{"compound": "rhombohedral SnIn₂ZrO₆ (tin indium zirconium oxide)", "space_group": "R32", "method": "r²SCAN", "enthalpy of formation [eV atom⁻¹]": -1.99}
{"compound": "beta-Sn3N4", "space_group": "P63/m", "method": "SevenNet-l3i5+D3(BJ) (machine-learned potential)", "enthalpy of formation [eV atom⁻¹]": 0.16}
{"compound": "Heusler MnRh₂Ge", "space_group": "Fm-3m", "method": "LAK", "remark": "doubtful: it includes the strain energy of another functional's geometry", "enthalpy of formation [eV atom⁻¹]": -0.62}
{"compound": "tetragonal LiTl₃Ga₃Bi intermetallic", "space_group": "P4mm", "method": "SevenNet-0 (machine-learned potential)", "enthalpy of formation [eV atom⁻¹]": -0.07}
{"compound": "trigonal InBN₂", "space_group": "P3m1", "method": "PET-OMat-S (machine-learned potential)", "enthalpy of formation [eV atom⁻¹]": 0.14}
{"compound": "MgGeO2I2", "space_group": "Pmm2", "method": "SevenNet-0 (machine-learned potential)", "remark": "doubtful: it includes the strain energy of another functional's geometry", "enthalpy of formation [eV atom⁻¹]": -1.32}
{"compound": "trigonal Ge₂Ti₂Te₅", "space_group": "P-3m1", "method": "rev-vdW-DF2", "enthalpy of formation [eV atom⁻¹]": -0.35}
{"compound": "monoclinic In₇GaAsSb₇", "space_group": "Cm", "method": "r²SCAN", "enthalpy of formation [eV atom⁻¹]": -0.25}
{"compound": "tetragonal Ti₂MoRu intermetallic", "space_group": "P4/mmm", "method": "MACE-MPA-0 (machine-learned potential)", "enthalpy of formation [eV atom⁻¹]": -0.43}
{"compound": "rhombohedral NiZn intermetallic", "space_group": "R-3m", "system": "started as C2/m", "method": "GGA-PBE", "enthalpy of formation [eV atom⁻¹]": -0.14}
{"compound": "rhombohedral InGaMgO₄ (indium gallium magnesium oxide)", "space_group": "R3m", "method": "GGA-PBE", "enthalpy of formation [eV atom⁻¹]": -1.92}
{"compound": "orthorhombic ZrPdSi₄ (zirconium palladium silicide)", "space_group": "Amm2", "method": "PET-OMat-S (machine-learned potential)", "enthalpy of formation [eV atom⁻¹]": -0.27}
{"compound": "trigonal SnSi₅C₆", "space_group": "P3m1", "method": "GGA-PBE", "enthalpy of formation [eV atom⁻¹]": 0.00}
{"compound": "cubic ZrPtGe (zirconium platinum germanide)", "space_group": "P-43m", "method": "PET-MAD-S 1.6 (machine-learned potential)", "enthalpy of formation [eV atom⁻¹]": -0.70}
{"compound": "δ-tungsten carbide", "method": "GGA-PBE", "enthalpy of formation [eV atom⁻¹]": -0.22, "experiment": "formation enthalpy = -37.7 kJ/mol, or -0.195 eV/atom (298 K)"}
{"compound": "Au2S3", "space_group": "Fdd2", "method": "GGA-PBE", "remark": "doubtful", "enthalpy of formation [eV atom⁻¹]": 0.07}